1. Ba$_2$TiAs$_3$(110) surface (space group #63), Ba termination above As: r²SCAN+rVV10 surface energy 0.79 J/m2
2. Co$_3$Ga$_4$(10$\bar{1}$1) surface (space group #166), Ga termination above Co, Ga, Co, Ga and Co: r2SCAN meta-GGA work function 4.21 eV
3. TaWMn$_4$ (space group #164), Ta–W antisite pair, charge: 0: r2SCAN meta-GGA energy to exchange two nearby atoms -0.08 eV
4. CuB₂S₄O₁₆ (space group P1̄, no. 2), neutral vacant Cu site, Cu-rich: r2SCAN meta-GGA defect formation energy 5.04 eV
5. Ti$_3$SBr$_7$ (space group #156): r²SCAN+U+rVV10 nearest neighbours (Ti–S) 2.42 Å, nearest neighbours (Ti–Br) 2.59 Å
6. CaMg$_3$SiN$_4$ (space group #88), hole self-trapping: r2SCAN meta-GGA trapping energy 0.24 eV, level above valence band 1.02 eV, distortion energy 0.78 eV
7. lanthanum fluoride selenide(0001) surface (space group #194), a half-occupied layer of Se termination above LaF, from the bulk band edges: HSE06 hybrid DFT ionization energy 7.21 eV
8. lithium orthoniobate (space group #217), nitrogen atom occupying an oxygen lattice site (N$_{\mathrm{O}}$), 8c site (0.11, 0.11, 0.11), most favorable growth conditions for this defect: r²SCAN with HSE06 band edges (remark: further charges may be stable) formation energy with Fermi level in mid gap 1.66 eV
9. chalcopyrite magnesium silicon arsenide: r2SCAN meta-GGA nearest neighbours (Si–As) 2.36 Å, nearest neighbours (Mg–As) 2.62 Å
10. hexagonal lithium peroxide, nitrogen atom occupying an oxygen lattice site (N$_{\mathrm{O}}$): HSE06 hybrid DFT transition level above valence band (+1/0) 1.02 eV, transition level below conduction band (+1/0) 3.42 eV, transition level above valence band (0/-1) 3.24 eV, transition level below conduction band (0/-1) 1.20 eV
11. Ir$_4$Si$_5$(001) surface (space group #11), Si termination above Ir: r2SCAN meta-GGA work function 4.69 eV
12. cubic magnesium phosphide, phosphorus vacancy (V$_{\mathrm{P}}$), on the 8a site, fractional coordinates 0, 0, 0: DD-RSH-CAM transition level above valence band (0/-1) 2.54 eV, transition level below conduction band (0/-1) 0.03 eV
13. CaB$_2$C$_2$ (space group #140), gadolinium atom occupying a calcium lattice site (Gd$_{\mathrm{Ca}}$): HSE06 hybrid DFT (remark: 4f levels left out) transition level above valence band (+1/0) 0.97 eV, transition level below conduction band (+1/0) 0.03 eV
14. Ba$_3$Al$_2$N$_4$(001) surface (space group #52), 3 Ba termination above 2 N: r2SCAN meta-GGA (remark: The ionisation energy lies outside the usual range, so it may be wrong) surface energy 0.73 J/m2
15. La$_3$TiSb$_5$ (space group #193), neutral lanthanum vacancy (V$_{\mathrm{La}}$), La-rich chemical potentials: r²SCAN+rVV10 defect formation energy 4.27 eV
16. zincblende cadmium telluride, arsenic interstitial migration, q=-1: HSE06 hybrid DFT (remark: this method missed its lab check) migration barrier (in all three dimensions) 0.59 eV
17. Li4InAsO6 (space group C2), In vacancy: r²SCAN with HSE06 band edges (remark: further charges may be stable) transition level above valence band (+2/+1) 1.14 eV, transition level below conduction band (+2/+1) 3.75 eV, transition level above valence band (-2/-3) 2.52 eV, transition level below conduction band (-2/-3) 2.38 eV
18. HZO (space group #7), aluminum atom occupying a zirconium lattice site (Al$_{\mathrm{Zr}}$), long-range-ordered alloy: r2SCAN meta-GGA (remark: the host may rearrange around Al_Zr(+1)) transition level above valence band (+1/0) -0.10 eV
19. Na$_{14}$Cd$_2$O$_9$ (space group #147), oxygen vacancy (V$_{\mathrm{O}}$), on the 1a site, fractional coordinates 0, 0, 0: HSE06 hybrid DFT (remark: further charges may be stable) transition level above valence band (+2/+1) 1.50 eV, transition level below conduction band (+2/+1) 1.39 eV, transition level above valence band (+1/0) 2.49 eV, transition level below conduction band (+1/0) 0.39 eV
20. BiCu3O2(SeO3)2Br (space group Pmmn): r²SCAN+rVV10 layer electron affinity 4.42 eV, layer net moment 3 μB per formula unit, layer thickness between outermost nuclei 6.01 Å, layer spacing in the crystal 7.22 Å, shortest contact between layers 2.77 Å
21. Cu$_2$HfSe$_3$ (space group #12), niobium atom occupying a hafnium lattice site (Nb$_{\mathrm{Hf}}$), optimal growth conditions for forming the defect: r²SCAN with HSE06 band edges formation energy with Fermi level at valence band top (charge +1) 0.65 eV, formation energy with Fermi level at valence band top (charge 0) 1.28 eV, formation energy with Fermi level at valence band top (charge -1) 2.69 eV, formation energy with Fermi level at valence band top (charge -2) 4.55 eV
22. orthorhombic ruthenium ditelluride, oxygen atom occupying a tellurium lattice site (O$_{\mathrm{Te}}$), optimal growth conditions for forming the defect: r²SCAN with HSE06 band edges (remark: further charges may be stable) formation energy with Fermi level in mid gap 2.82 eV
23. Ba$_2$Mo$_3$As$_3$ (space group #187), neutral arsenic vacancy (V$_{\mathrm{As}}$), 3j, frac. coords. 0.49 0.51 0, μ_As at the As-rich limit: r2SCAN meta-GGA unrelaxed formation energy 3.57 eV, change of net moment 0.0 μB
24. beta-potassium carbonate, barium atom occupying a potassium lattice site (Ba$_{\mathrm{K}}$), site multiplicity 4, Wyckoff letter e, coordinates 0 0.33 0.25: r²SCAN with HSE06 band edges (remark: further charges may be stable) unpaired electrons (charge +1) 0.00, unpaired electrons (charge 0) 1
25. triclinic CaGe$_2$O$_5$, interstitial oxygen (O$_{\mathrm{i}}$), optimal growth conditions for forming the defect: r²SCAN with HSE06 band edges (remark: further charges may be stable) formation energy with Fermi level at valence band top (charge 0) 2.83 eV, formation energy with Fermi level at valence band top (charge -1) 5.61 eV, formation energy with Fermi level at valence band top (charge -2) 8.60 eV
26. barium triselenide (space group #113), chlorine atom occupying a selenium lattice site (Cl$_{\mathrm{Se}}$), site multiplicity 4, Wyckoff letter e, coordinates 0.19 0.69 0.48: r²SCAN+rVV10 with HSE06 band edges transition level above valence band (0/-1) 1.06 eV, transition level below conduction band (0/-1) 0.85 eV
27. CsNdP4O12 (space group P21), (10-1) surface, ending in half a plane of O over 2 O, half a plane of O and NdP, from the bulk band edges: r2SCAN meta-GGA (remark: 4f levels left out) electron affinity 2.12 eV
28. Y$_5$PdAl$_4$(001) surface (space group #123), a half-occupied layer of Pd termination above Y: r2SCAN meta-GGA outer atoms move out from slab middle (Pd) -0.53 Å
29. CsYCdSe3 (space group Cmcm), Y vacancy: r²SCAN+rVV10 with HSE06 band edges (remark: further charges may be stable) emission width at 300 K (electron capture at charge -2) 0.46 eV
30. Mg$_2$TeSe (space group #156), tellurium vacancy (V$_{\mathrm{Te}}$): HSE06 hybrid DFT (remark: further charges may be stable) transition level above valence band (+2/0) 1.33 eV, transition level below conduction band (+2/0) 1.33 eV
31. GaAl$_3$N$_4$ (space group #8), interstitial nitrogen (N$_{\mathrm{i}}$), optimal growth conditions for forming the defect: r²SCAN with HSE06 band edges formation energy with Fermi level in mid gap 5.80 eV
32. Ca(SCN)2 (space group C2/c), Li on Ca's site, in equilibrium with the phases into which the crystal would decompose: r²SCAN with HSE06 band edges (remark: further charges may be stable) formation energy with Fermi level in mid gap 0.14 eV